Crystal  Symmetry  System  Method  Result  lab value
MnFePd3Ni3  P-4m2  -2.4% biaxial strain in the (100) plane  PET-OMat-S (machine-learned potential)  V/N 12.8 Å³ per atom  -
hexagonal BaTiO3  P63/mmc  -  DFT (PBEsol)  a-axis lattice constant 5.689 Å; lattice parameter c 13.88 Å; calculated density 5.970 g/cm3; ⟨dNN⟩ 2.128 Å; shortest interatomic distance involving Ti 1.942 Å  a = 5.74, c = 14.05 Å (hexagonal), density = 5.806 g/cm³ (hexagonal)
AuAg9In2 intermetallic  Cmmm  -  LAK  V/N 20.0 Å³ per atom  -
InB2N3  Cm  +3% shear strain between [100] and [010]  DFT (PBE)  ⟨dNN⟩ 1.568 Å; distance from boron to the closest atom in its first coordination shell 1.443 Å; distance from boron to the furthest atom in its first coordination sphere 1.527 Å  -